formula  space group  system  theory  remark  result  lab value
L12 Ni3Co  -  -  SevenNet-0 (machine-learned potential)  without LO-TO splitting  highest-frequency Γ mode without LO–TO splitting 296 cm-1  -
ordered Cd0.5Hg0.5S  Cm  -  DFT-PBEsol  -  atomic volume 25 Å3/atom  -
AgCd2InSe4  I-42m  -  optB88-vdW  doubtful: the gap is so narrow that the bands may be crossed or inverted  computed smallest direct gap 0.063 eV  -
reidite-type HfSiO4  -  under biaxial strain of -1.2% in the (110) plane  HSE12s  -  computed electronic band gap 7.0 eV  unstrained HfSiO4 (amorphous): band gap = 6.0 eV
ordered Ta0.5Nb0.5As  Pc  -  DFT-PBEsol  -  VRH shear modulus G 99.64 GPa; Young's modulus E in the Hill approximation 253.3 GPa; frequency of the highest optical mode at Γ in the computed cell 294.5 cm-1; mixing energy relative to NbAs and TaAs in the I41md structure -2.011 meV atom⁻¹; Hill-averaged Poisson ratio 0.271; longitudinal sound velocity vl (polycrystalline) 5.557 km/s  -
Zr2InN  P63/mmc  -  hybrid DFT (HSE06)  -  near-Fermi-level density of states (DOS, window half-width ≈ 0.2 eV) 0.333 states/eV per atom  -
ordered Na1.5Li0.5Te  P-4m2  -  DFT-PBEsol  -  harmonic average of the effective mass of holes over crystal directions 0.599 m₀; VRH shear modulus G 10.98 GPa; Young's modulus E in the Hill approximation 28.17 GPa; elastic stiffness coefficient c11 36.94 GPa; elastic stiffness coefficient c12 14.12 GPa  -
Li2MgCl4  Cmmm  -  BLYP  -  effective mass of electrons 0.41 m₀  -